Relaxed structures from a DFT study of these cases:
- cleavage on the (110) plane of SrTiO3 (Pm-3m); cubic perovskite structure
- the (110) surface of SrTiO3 (Pm-3m); cubic perovskite structure

They can include metastable forms, forms that only their symmetry keeps from distorting, and reference structures, such as a clean host or a free molecule. Many lattices were held, and may come from another functional. Learned potentials proposed many of the starting structures, and made any amorphous part.

A slab (18 O, 6 Sr and 6 Ti atoms), relaxed in r2SCAN with the first 10 atoms held:
30
Lattice="3.9064 0 0 0 5.5245 0 0 0 30.5" pbc="T T F"
O 0 0 13.156
Ti 1.953 0 13.156
Sr 0 2.762 13.156
O 1.953 1.381 14.537
O 1.953 4.143 14.537
Sr 0 0 15.918
O 0 2.762 15.918
Ti 1.953 2.762 15.918
O 1.953 1.381 17.299
O 1.953 4.143 17.299
O 1.953 1.336 6.417
O 1.953 4.188 6.417
Sr 0 2.762 6.691
Ti 1.953 0 7.545
O 1.953 1.305 9.088
O 1.953 4.22 9.088
Ti 1.953 2.762 10.281
Sr 0 0 10.538
O 0 2.762 10.474
O 1.953 1.38 11.856
O 1.953 4.145 11.856
O 0 0 18.622
Ti 1.953 0 18.57
Sr 0 2.762 18.589
O 1.953 1.395 20.148
O 1.953 4.13 20.148
Sr 0 0 21.284
Ti 1.953 2.762 21.343
O 0 2.762 21.529
O 0 0 23.354

A slab (18 O, 6 Sr and 6 Ti atoms), relaxed in r2SCAN with the first 8 atoms held:
30
Lattice="3.9064 0 0 0 5.5245 0 0 0 29.1" pbc="T T F"
O 0 0 13.156
Ti 1.953 0 13.156
Sr 0 2.762 13.156
O 1.953 1.381 14.537
O 1.953 4.143 14.537
Sr 0 0 15.918
O 0 2.762 15.918
Ti 1.953 2.762 15.918
O 1.953 1.618 6.579
O 0 5.328 7.501
Ti 1.953 0.223 7.618
Sr 0 2.793 7.625
O 1.953 3.905 8.861
O 1.953 1.15 9.172
Sr 0 0.002 10.427
O 0 2.704 10.378
Ti 1.953 2.799 10.371
O 1.953 4.153 11.714
O 1.953 1.385 11.825
O 1.953 1.378 17.249
O 1.953 4.134 17.361
Sr 0 2.76 18.647
O 0 0.058 18.696
Ti 1.953 5.488 18.704
O 1.953 1.612 19.902
O 1.953 4.382 20.213
Sr 0 5.494 21.449
Ti 1.953 2.54 21.456
O 0 2.959 21.574
O 1.953 1.144 22.495

A slab (18 O, 6 Sr and 6 Ti atoms), relaxed in r2SCAN with the first 8 atoms held:
30
Lattice="3.9064 0 0 0 5.5245 0 0 0 29.1" pbc="T T F"
O 0 0 13.156
Ti 1.953 0 13.156
Sr 0 2.762 13.156
O 1.953 1.381 14.537
O 1.953 4.143 14.537
Sr 0 0 15.918
O 0 2.762 15.918
Ti 1.953 2.762 15.918
O 1.953 1.617 6.589
O 0.001 5.328 7.51
Ti 1.953 0.221 7.627
Sr 3.905 2.792 7.629
O 1.955 3.902 8.863
O 1.955 1.147 9.183
Sr 3.903 0.003 10.434
O 0.004 2.702 10.383
Ti 1.942 2.8 10.373
O 1.955 4.157 11.709
O 1.955 1.388 11.835
O 1.951 4.151 17.239
O 1.952 1.394 17.365
Sr 0.004 2.765 18.64
Ti 1.965 0.038 18.701
O 3.903 5.464 18.691
O 1.952 3.909 19.891
O 1.952 1.139 20.211
Sr 0.001 0.03 21.445
Ti 1.953 2.984 21.446
O 3.905 2.565 21.564
O 1.954 4.38 22.485

A slab (36 O, 12 Sr and 12 Ti atoms), relaxed in r2SCAN with the first 16 atoms held:
60
Lattice="0 5.5245 0 -7.8128 0 0 0 0 29.1" pbc="T T F"
Ti -5.86 0 13.156
O -3.906 0 13.156
Ti -1.953 0 13.156
O 0 0 13.156
Sr -3.906 2.762 13.156
Sr 0 2.762 13.156
O -5.86 1.381 14.537
O -1.953 1.381 14.537
O -5.86 4.143 14.537
O -1.953 4.143 14.537
Sr -3.906 0 15.918
Sr 0 0 15.918
Ti -5.86 2.762 15.918
O -3.906 2.762 15.918
Ti -1.953 2.762 15.918
O 0 2.762 15.918
O -5.86 1.616 6.594
O -1.953 1.616 6.594
O -3.906 5.328 7.518
O 0 5.328 7.518
Ti -5.86 0.22 7.632
Ti -1.953 0.22 7.632
Sr -3.906 2.789 7.633
Sr 0 2.789 7.633
O -5.86 3.9 8.865
O -1.953 3.9 8.865
O -5.86 1.145 9.186
O -1.953 1.145 9.186
Sr -3.906 0.005 10.436
Sr 0 0.005 10.436
O -3.906 2.697 10.384
O 0 2.697 10.384
Ti -5.86 2.801 10.375
Ti -1.953 2.801 10.375
O -5.86 4.157 11.709
O -1.953 4.157 11.709
O -5.86 1.389 11.836
O -1.953 1.389 11.836
O -5.86 4.151 17.237
O -1.953 4.151 17.237
O -5.86 1.395 17.365
O -1.953 1.395 17.365
Sr -3.906 2.767 18.637
Sr 0 2.767 18.637
Ti -5.86 0.039 18.699
Ti -1.953 0.039 18.699
O -3.906 5.459 18.689
O 0 5.459 18.689
O -5.86 3.908 19.887
O -1.953 3.908 19.887
O -5.86 1.138 20.209
O -1.953 1.138 20.209
Sr -3.906 0.027 21.441
Sr 0 0.027 21.441
Ti -5.86 2.982 21.441
Ti -1.953 2.982 21.441
O -3.906 2.566 21.555
O 0 2.566 21.555
O -5.86 4.378 22.479
O -1.953 4.378 22.479

A slab (36 O, 12 Sr and 12 Ti atoms), relaxed in r2SCAN with the first 16 atoms held:
60
Lattice="0 5.5245 0 -7.8128 0 0 0 0 29.1" pbc="T T F"
Ti -5.859 0 13.155
O -3.906 0 13.155
Ti -1.953 0 13.155
O 0 0 13.155
Sr -3.906 2.762 13.155
Sr 0 2.762 13.155
O -5.859 1.381 14.536
O -1.953 1.381 14.536
O -5.859 4.143 14.536
O -1.953 4.143 14.536
Sr -3.906 0 15.917
Sr 0 0 15.917
Ti -5.859 2.762 15.917
O -3.906 2.762 15.917
Ti -1.953 2.762 15.917
O 0 2.762 15.917
O -5.859 1.649 6.585
O -1.953 3.875 6.585
O -3.906 0 7.589
O 0 0 7.589
Sr -3.906 2.762 7.625
Sr 0 2.762 7.625
Ti -5.859 0.271 7.661
Ti -1.953 5.253 7.661
O -1.953 1.597 8.821
O -5.859 3.927 8.821
O -5.859 1.189 9.221
O -1.953 4.335 9.221
Sr -3.906 0 10.425
Sr 0 0 10.425
Ti -1.953 2.709 10.372
Ti -5.859 2.815 10.372
O -3.906 2.762 10.383
O 0 2.762 10.383
O -1.953 1.316 11.692
O -5.859 4.208 11.692
O -5.859 1.441 11.847
O -1.953 4.083 11.847
O -5.859 1.32 17.226
O -1.953 4.203 17.226
O -1.953 1.445 17.381
O -5.859 4.078 17.381
Sr -3.906 2.762 18.648
Sr 0 2.762 18.648
O -3.906 0 18.69
O 0 0 18.69
Ti -1.953 0.052 18.701
Ti -5.859 5.471 18.701
O -5.859 1.573 19.852
O -1.953 3.951 19.852
O -1.953 1.165 20.252
O -5.859 4.359 20.252
Sr -3.906 0 21.447
Sr 0 0 21.447
Ti -5.859 2.491 21.412
Ti -1.953 3.033 21.412
O -3.906 2.762 21.483
O 0 2.762 21.483
O -5.859 1.113 22.488
O -1.953 4.411 22.488

A slab (36 O, 12 Sr and 12 Ti atoms), relaxed in r2SCAN with the first 16 atoms held:
60
Lattice="0 5.5245 0 -7.8128 0 0 0 0 29.1" pbc="T T F"
Ti -5.86 0 13.155
O -3.907 0 13.155
Ti -1.953 0 13.155
O 0 0 13.155
Sr -3.907 2.762 13.155
Sr 0 2.762 13.155
O -5.86 1.381 14.536
O -1.953 1.381 14.536
O -5.86 4.143 14.536
O -1.953 4.143 14.536
Sr -3.907 0 15.917
Sr 0 0 15.917
Ti -5.86 2.762 15.917
O -3.907 2.762 15.917
Ti -1.953 2.762 15.917
O 0 2.762 15.917
O -1.951 1.646 6.592
O -5.857 3.878 6.592
O -7.811 0 7.599
Sr -7.811 2.762 7.627
Sr -3.904 2.762 7.627
O -3.904 5.524 7.599
Ti -1.952 0.269 7.669
Ti -5.858 5.255 7.669
O -5.858 1.6 8.819
O -1.952 3.923 8.819
O -1.953 1.186 9.23
O -5.86 4.338 9.23
Sr -7.811 0 10.428
Ti -5.854 2.707 10.373
O -3.907 2.763 10.385
Ti -1.947 2.817 10.373
O 0 2.76 10.385
Sr -3.904 5.524 10.428
O -5.859 1.307 11.682
O -1.953 4.217 11.682
O -1.954 1.45 11.859
O -5.86 4.073 11.859
O -5.859 1.311 17.214
O -1.953 4.213 17.214
O -1.954 1.455 17.39
O -5.861 4.069 17.39
Sr -3.909 2.762 18.645
Sr -0.003 2.761 18.645
O 0 0.001 18.688
Ti -1.96 0.055 18.699
Ti -5.866 5.469 18.699
O -3.907 5.523 18.688
O -5.86 1.575 19.843
O -1.954 3.948 19.843
O -1.955 1.161 20.254
O -5.862 4.362 20.254
Sr -3.909 0 21.446
Ti -5.862 2.493 21.404
Ti -1.955 3.031 21.404
Sr -0.003 5.524 21.446
O -3.909 2.762 21.474
O -0.003 2.762 21.474
O -5.862 1.116 22.481
O -1.956 4.408 22.481
